Computed values

1. Mo6W3Nb2(1 1 0) (C2/m), 8.8-Å-thick slab: r2SCAN mean nearest-neighbour distance 2.645 Å, slab thickness between the outermost nuclei 8.225 Å, minimum atomic pair distance r_min 2.591 Å
2. CaLiAs(0 0 1) (Pnma), 11.8-Å-thick slab: HSE06 mean nearest-neighbour distance 2.682 Å, slab thickness between the outermost nuclei 10.58 Å, minimum atomic pair distance r_min 2.535 Å
3. GeSb2Se2Te2(10-11) (R-3m), 3.5-Å-thick slab: r2SCAN mean nearest-neighbour distance 2.765 Å, slab thickness between the outermost nuclei 3.664 Å, minimum atomic pair distance r_min 2.702 Å
4. AuAg3Se2(10-10) (R32), 8.4-Å-thick slab: PBEsol mean nearest-neighbour distance 2.552 Å, slab thickness between the outermost nuclei 7.101 Å, minimum atomic pair distance r_min 2.442 Å